r2SCAN meta-GGA gives PbGeSi6C6Sn2 (Pm, no. 6) (remark: doubtful: the cell and its end members may not have kept one structure) an excess enthalpy over a mechanical mixture of Pm GeSi3C3Sn and Pm PbSi3C3Sn of 11.61 meV per atom.